{"compound": "HfTi2NiPd3As4", "space_group": "Pm", "method": "hybrid DFT (HSE06)", "calculated bandgap [eV]": 0.0}